Computed values

Crystal  Space group  Functional  Remark  Result
CaAg(SeO3)2  #15  r2SCAN meta-GGA  -  Curie–Weiss θ -54 K
SbN2F5  #71  HSE06 hybrid DFT  -  theoretical bandgap 6.5 eV
LaPd4Ga8  #139  r2SCAN meta-GGA  -  interband contribution to ε2 at 0.5 eV 72; interband contribution to ε2 at 0.75 eV 47; interband contribution to ε2 at 1 eV 33; interband contribution to ε2 at 1.25 eV 32; interband contribution to ε2 at 1.5 eV 32; interband contribution to ε2 at 2 eV 27
MgCuBi  P63mc  r2SCAN meta-GGA  -  absolute value of the nuclear quadrupole coupling constant of copper 1.94 MHz; highest zero-field quadrupole resonance frequency of the Cu nuclei 0.971 MHz; zz component of the Bi electric-field-gradient tensor in its principal axis system 12.7 ×10²¹ V/m²; EFG asymmetry (Bi) 0.00; absolute value of the nuclear quadrupole coupling constant of bismuth 130 MHz; highest zero-field quadrupole resonance frequency of the Bi nuclei 21.7 MHz
CsKAuH3  P63/mmc  r2SCAN+SOC  -  hole-band spin splitting 0.00 meV; linear-in-k valence-band spin-splitting parameter 0.00 eV Å; spin splitting ΔCB 0.00 meV; conduction-band spin-splitting constant α 0.00 eV Å
hexagonal TmH3  #165  GW (G0W0 from HSE06)  4f levels left out  theoretical bandgap 1.0 eV
K3USn2Te6  #12  r2SCAN+rVV10  -  U–Te nearest-neighbor distance 3.01 Å; Sn–Te nearest-neighbor distance 3.16 Å; K–Te nearest-neighbor distance 3.47 Å
Rb2Ag2ZrS4  #21  r2SCAN+rVV10 shifted to the HSE06 gap  -  static index of refraction (electronic only) 2.19; electronic dielectric constant 4.78; refractive index n (λ = 589 nm) 2.30; long-wavelength refractive-index anisotropy 0.061; birefringence at 589 nm 0.068; Abbe number 14
Sc3SbTe2  #71  r2SCAN+rVV10  -  elastic constant C44 24.9 GPa; elastic constant C55 68.5 GPa; elastic constant C66 24.4 GPa
Rb2CrCl4  Cmce  HSE06 hybrid DFT  -  theoretical bandgap 2.9 eV
Ti5MnFe4  #123  r2SCAN meta-GGA  metallic, and in good metals electrons carry most of the heat  Pugh's ductility index (B/G) 1.72; vl 6.82 km s⁻¹; transverse sound velocity 3.90 km s⁻¹; mean sound speed 4.33 km s⁻¹; θ_Debye 552 K; minimum phonon thermal conductivity 1.5 W/(m·K)
Sr3Cu2O5  Immm  r2SCAN meta-GGA  -  zz component of the Cu electric-field-gradient tensor in its principal axis system -0.90 ×10²¹ V/m²; EFG asymmetry (Cu) 0.16; absolute value of the nuclear quadrupole coupling constant of copper 4.80 MHz; highest zero-field quadrupole resonance frequency of the Cu nuclei 2.41 MHz
MoO3  P63  r2SCAN meta-GGA  -  hole effective mass in the ab plane 8.0 m_e; hole effective mass along c 2.2 m_e
LaZrSb  #139  r2SCAN+rVV10  -  5s-projected electron count per Sb site in the occupied bands 1.4; EF-referenced center of mass of the occupied Sb 5s partial DOS -9.74 eV; 5p-projected electron count per Sb site in the occupied bands 3.6; EF-referenced center of mass of the occupied Sb 5p partial DOS -3.08 eV
LaNiSb  #194  r2SCAN meta-GGA  -  intraband plasma frequency 2.22 eV; RMS Fermi velocity 3.76 ×10⁵ m/s; electrical resistivity times electron MFP 40.2 ×10⁻¹⁶ Ω m²; lowest Drude plasma frequency 1.33 eV; maximum plasma energy ħω_p 2.55 eV; product of resistivity and electron mean free path along the most favourable axis 31.7 ×10⁻¹⁶ Ω m²
HfCuAl5  #123  r2SCAN meta-GGA  -  5d-projected electron count per Hf site in the occupied bands 3.5; EF-referenced center of mass of the occupied Hf 5d partial DOS -3.00 eV; 3d-projected electron count per Cu site in the occupied bands 9.7; EF-referenced center of mass of the occupied Cu 3d partial DOS -4.91 eV; 3p-projected electron count per Al site in the occupied bands 2.2; EF-referenced center of mass of the occupied Al 3p partial DOS -4.23 eV
LaMgNiFeO6  #7  r2SCAN+U  -  elastic constant C44 74.4 GPa; elastic constant C55 81.9 GPa; elastic constant C66 76.6 GPa; elastic constant C15 2.2 GPa; elastic constant C25 -2.6 GPa; elastic constant C35 6.4 GPa
Zr2Ir3Sn2  R3m  r2SCAN meta-GGA  -  orbital-resolved DOS at EF for Zr 4d (eV⁻¹ per Zr atom) 0.42; orbital-resolved DOS at EF for Ir 5d (eV⁻¹ per Ir atom) 0.58; orbital-resolved DOS at EF for Sn 5s (eV⁻¹ per Sn atom) 0.034; orbital-resolved DOS at EF for Sn 5p (eV⁻¹ per Sn atom) 0.29
NaCeP2O7  Pnma  r2SCAN+U shifted to the HSE06 gap  -  static index of refraction (electronic only) 1.60; electronic dielectric constant 2.57; refractive index n (λ = 589 nm) 1.61; long-wavelength refractive-index anisotropy 0.013; birefringence at 589 nm 0.013; Abbe number 85
CoTi2S4  #12  r2SCAN meta-GGA  -  average partial charge on cobalt by Bader partitioning 0.77 e; average partial charge on titanium by Bader partitioning 1.74 e; average partial charge on sulfur by Bader partitioning -1.06 e
C15H10O6Zn  #13  r2SCAN+rVV10  -  in-plane electron mass 13 m_e; me* (DOS) 9.1 m_e; effective density of states in the conduction band at 300 K 6.9e+20 cm^-3; spacing of the two lowest CBs 0.03 eV; mh 7.7 m_e; effective hole mass in the layer plane 13 m_e
Sc5P3  #193  r2SCAN meta-GGA  -  Sc–P nearest-neighbor distance 2.61 Å
RbTlSbF5  Cmcm  r2SCAN+SOC  -  hole-band spin splitting 0.00 meV; linear-in-k valence-band spin-splitting parameter 0.00 eV Å; spin splitting ΔCB 0.00 meV; conduction-band spin-splitting constant α 0.00 eV Å
Cs2CrTe3O12  #166  r2SCAN shifted to the HSE06 gap  -  index of refraction at 589 nm for light polarized perpendicular to the c-axis 2.01; index of refraction along c at a wavelength of 589 nm 2.19
Ti3Nb13  #38  r2SCAN meta-GGA  -  formation energy 0.0 eV atom⁻¹
YZrGe  #129  r2SCAN meta-GGA  -  unscreened free-carrier plasma energy ħω_p 2.91 eV; unscreened plasma energy (minimum over polarisation directions) 1.83 eV; lowest plasmon energy 15.37 eV; total solar absorptance of an opaque surface 51 %; light transmittance τv of a 10 nm layer 24 %; width of the hyperbolic region 0.00 eV
V3GaC2  #194  r2SCAN meta-GGA  -  zz component of the Ga electric-field-gradient tensor in its principal axis system -12.5 ×10²¹ V/m²; EFG asymmetry (Ga) 0.00; absolute value of the nuclear quadrupole coupling constant of gallium 51.6 MHz; highest zero-field quadrupole resonance frequency of the Ga nuclei 25.8 MHz; zz component of the C electric-field-gradient tensor in its principal axis system 0.21 ×10²¹ V/m²; EFG asymmetry (C) 0.00
Ba2U2O7  #74  r2SCAN+U  -  2p-projected electron count per O site in the occupied bands 4.8; centre of gravity of the occupied O 2p states with respect to the top of the valence band -2.95 eV
RaPbSn  P3m1  HSE06 hybrid DFT  -  theoretical smallest direct band-gap energy Eg,dir 0.20 eV; theoretical band gap in the presence of spin-orbit coupling 0.00 eV
K2Tl3InCl6  #12  r2SCAN+rVV10  -  zz component of the K electric-field-gradient tensor in its principal axis system -0.142 ×10²¹ V/m²; EFG asymmetry (K) 0.80; absolute value of the nuclear quadrupole coupling constant of potassium 0.207 MHz; highest zero-field quadrupole resonance frequency of the K nuclei 0.114 MHz; zz component of the In electric-field-gradient tensor in its principal axis system 0.85 ×10²¹ V/m²; EFG asymmetry (In) 0.36
ZrPdPtZn  #119  r2SCAN meta-GGA  -  elastic constant C11 194 GPa; elastic constant C12 156 GPa; elastic constant C13 156 GPa; elastic constant C33 253 GPa; elastic constant C44 70.2 GPa; elastic constant C66 86.3 GPa
SrAg4Al6  #187  r2SCAN meta-GGA  -  shear modulus 30.8 GPa; Young's modulus 82.0 GPa; lateral contraction ratio ν 0.33; theoretical density 5.48 g/cm3; bulk modulus B 81.8 GPa; elastic anisotropy index Aᵁ 0.57